Ni6Ca2SiC in R-3m
functional: r²SCAN
ΔH_f: -0.30 eV/atom

ordered Rb0.5K0.5Te in P-62m
functional: r2SCAN+rVV10
ΔH_f: -1.00 eV/atom

Zr3TeBr7 in P3m1
functional: r2SCAN+rVV10
ΔH_f: -1.51 eV/atom

ZnNi2Ti3 in P4/mmm
functional: r²SCAN
ΔH_f: -0.30 eV/atom

RhTa2C in R-3m
functional: r²SCAN
ΔH_f: -0.57 eV/atom

CoMn22C6 in Fm-3m
functional: r²SCAN
ΔH_f: 0.01 eV/atom

AuCeI5 in C2/c
functional: r2SCAN+rVV10
ΔH_f: -0.86 eV/atom

silver oxide in Cmcm
functional: r²SCAN
ΔH_f: -0.12 eV/atom
lab value: Ag2O (cubic, Pn-3m): formation enthalpy = -31 kJ/mol (298 K)

UEu2CaN4 in I4/mmm
functional: r²SCAN
ΔH_f: -1.47 eV/atom

C16H17NO2 in P-1
functional: r2SCAN+rVV10
ΔH_f: -0.17 eV/atom

TiCo2Rh in P4/mmm
functional: r²SCAN
ΔH_f: -0.37 eV/atom

CoFeO4B warwickite
functional: r2SCAN+U
ΔH_f: -1.94 eV/atom